First-principles data

Within HSE06 with spin-orbit coupling, β-HfNI is found to have a theoretical Eg of 1.3 eV. Within r2SCAN+rVV10, rhombohedral KSi2O4Cl [R-3m] is found to have a bulk modulus of 39 GPa. cubic ScFe [Pm-3m] was studied in GGA-PBE, where its mean atomic volume equals 16 Å³ per atom. Cs3NiO2(O2)2 [Imma] was studied in r2SCAN+U, where its mean atomic volume equals 23 Å³ per atom. Within r2SCAN+rVV10, tetragonal AgMn3Se4 [I-42m] is found to have a maximum atomic magnetic moment μ_max of 4.22 μ_B, a magnetization of 0.82 T, an absolute value of the spin polarization at EF of 100 % and an energy by which FM order is favored over the best competing order of 7 meV per magnetic atom. tetragonal Hf2CN [P4/mmm] was studied in r²SCAN, where its mean atomic volume equals 12 Å³ per atom. trigonal VTcI6 [P31m] was studied in r2SCAN+rVV10, where its mean atomic volume equals 35 Å³ per atom. monoclinic NaCoPO4 [Pc] was studied in GGA-PBE, where its formation energy per atom equals -1.8 eV atom⁻¹.